DFT results

Mg3CdO4 (space group Pmmm) | LDA | volume per atom 10 Å³ per atom
Al$_4$RhNi (space group I422) | HSE12s | volume per atom 15 Å³ per atom
Ga$_4$AlNSb$_4$ (space group R3m) | SevenNet-0 (machine-learned potential) | volume per atom 27 Å³ per atom
Ti3Zn2Ga (space group P4/mmm), +1.5% biaxial strain in the (001) plane | PBEsol | volume per atom 15 Å³ per atom